DFT results

With LAK on r2SCAN geometries, we obtain for an O atom (bonded to 2 Ga and 1 Zn; 2.95 Å from the defect) at an O vacancy (charge +2; the missing O was bonded to 1 In, 2 Ga and 1 Zn; nearest metals Ga at 2.1 Å, Ga at 2.2 Å, In at 2.5 Å, Zn at 2.8 Å and Ga at 3.7 Å) in amorphous InGaZnO4 with a low mass density of 5.53 g cm⁻³ (remark: such values missed their lab check; a learned potential made the glass) a quadrupole coupling C_Q of ¹⁷O of -5.93 MHz.